{"compound": "monoclinic AgCuRb2Se4Zn2", "space_group": "#12", "method": "DFT-r2SCAN", "shortest distance from Rb to its first shell of neighbours [Å]": 3.553, "longest distance from Rb to its first shell of neighbours [Å]": 4.462}
{"compound": "monoclinic BrF3PdRbTl", "space_group": "#6", "method": "DFT-r2SCAN", "shortest distance from Rb to its first shell of neighbours [Å]": 2.811, "longest distance from Rb to its first shell of neighbours [Å]": 2.929}
{"compound": "CsRbSbF5", "space_group": "Amm2", "system": "+1.6% biaxial strain in the (100) plane, other dimensions held", "method": "DFT-r2SCAN", "remark": "doubtful: two programs disagree under PBEsol", "shortest distance from Rb to its first shell of neighbours [Å]": 2.802}